Computed values

HfTa5W6 (space group C2/m), neutral Ta vacancy (site 1 of 3), 24-atom cell by r²SCAN → DOS within ~0.4 eV of EF 0.918 states/eV per atom